DFT results

crystal & symmetry & theory & theoretical band-gap energy [eV] & lab value \\
\hline
WO3 & Cmcm & DFT (PBE) & 1.4 & WO3 (P21/c): band gap = 2.6 eV \\